P63mc CdS(11-20) on Pnma P2O5(100) by r2SCAN+rVV10 => work of separation 0.14 J/m2, shortest nearest-neighbour distance across the interface 2.60 Å, dipole-induced potential shift at the interface 0.27 eV
GdSb (100) (Fm-3m)/MgSe2 (100) (Pa-3) by r2SCAN+rVV10 (remark: this method failed a lab check: work of separation) => work of separation 1.03 J/m2
Sm (0001) (P63/mmc)/CuAl2 (110) (I4/mcm) by r2SCAN+rVV10 => work of separation 2.68 J/m2, shortest nearest-neighbour distance across the interface 2.83 Å, Φ(Sm) − Φ(CuAl2) -1.10 eV
Co (10-10) (P63/mmc)/PaAs2 (001) (P4/nmm) by r2SCAN+rVV10 => work of separation 2.82 J/m2, shortest nearest-neighbour distance across the interface 2.30 Å, Φ(Co) − Φ(PaAs2) 0.21 eV